Computed values

We ran MVS on Au3TaTe4 (P-43m) and found that its mean electron effective mass is 1.27 electron masses.

When SrMgO2 (P4/mmm) is calculated with MACE-MPA-0 (machine-learned potential), the elastic constant C44 is 73.20 GPa, the Poisson's ratio (Hill average) is 0.220, the longitudinal speed of sound in a polycrystal is 6.865 km/s, the transverse speed of sound in a polycrystal is 4.113 km/s and the elastic Debye temperature is 556.9 K.